* Ti3NbC2N2 [Pm], tungsten atom occupying a niobium lattice site (next to 4 C and 2 N), 1 out of 4: r²SCAN+SOC density of states within about 0.4 eV of the Fermi level 0.346 states/eV per atom
* Sr2Ca2Si3GeN4 [Pm]: DFT-HSE06 (remark: doubtful: it includes the strain energy of another functional's geometry) energy of mixing from SrCaGe2N2 and SrCaSi2N2 in the P21/m structure 24.51 meV/atom
* TiInSn [P2_1/m]: r²SCAN-L density of states within about 0.4 eV of the Fermi level 0.583 states/eV per atom
* Rb2NbCl6 [Fm-3m], neutral helium interstitial defect, 36-site supercell: DFT-PBEsol density of states within about 0.4 eV of the Fermi level 0.748 states/eV per atom
* La3Ni7Cu2(100) surface [C2/m], slab thickness = 8.2 Å: DFT-r2SCAN surface energy 1.37 J/m2
* LiCdPSe4(100) surface [I-4], slab thickness = 6.2 Å: HISS+SOC calculated smallest direct gap 3.465 eV
* NaLiCaBr4 [Cm]: DFT-PBEsol mean electron mass 0.34 m_e
* Cu2ZnSiS3Se(010) surface [Cm], slab thickness = 11.1 Å: r²SCAN+D3(BJ) ionization energy 5.67 eV
* Ir7Pt [Fm-3m], neutral Ir vacancy (next to 12 Ir), 32-atom cell: DFT-HSE06 density of states within about 0.4 eV of the Fermi level 0.836 states/eV per atom
* Y6FeTe2 [P-62m], selenium atom occupying a tellurium lattice site, 1 out of 6: DFT-HSE06 density of states within about 0.4 eV of the Fermi level 0.634 states/eV per atom, spin polarisation near the Fermi level 13.24 %, net spin moment of the cell 5.363 μB, largest spin moment on one atom 2.945 μB
* MgY2Rh3 [P-3m1]: DFT-PBEsol lowest optical phonon at the zone centre (negative if imaginary) 60.89 cm⁻¹
* In2AlN2P [Pm], selenium atom occupying a phosphorus lattice site (next to 4 In), 1 out of 4: DFT-PBEsol density of states within about 0.4 eV of the Fermi level 0.159 states/eV per atom
* Ga2S2Te [I4_1md], selenium atom occupying a tellurium lattice site, 1 out of 6: DFT (LDA) (remark: doubtful: it includes the strain energy of another functional's geometry) substitution energy -0.27 eV
* Ca2CdO3 [P-3m1], (10-10) surface, 11.7 Å film: DFT-HSE06 calculated band gap 1.78 eV
* corundum-type indium sesquioxide [R-3c], phosphorus atom occupying an oxygen lattice site, 1 out of 18: EV93 net spin moment of the cell 1.002 μB, largest spin moment on one atom 0.344 μB
* SrEuAg2Cu2Ge4 [C222]: DFT-PBEsol energy of formation -0.40 eV/atom